Calculated properties

Ge$_2$BiSbTe$_2$Se$_3$ (space group Cm) / GGA-PBEsol (remark: doubtful: the cell and its end members may not have kept one structure) / E$_{mix}$ (ref. Ge$_2$BiSbTe$_5$ and Ge$_2$BiSbSe$_5$, both Cm): 0.488 meV/atom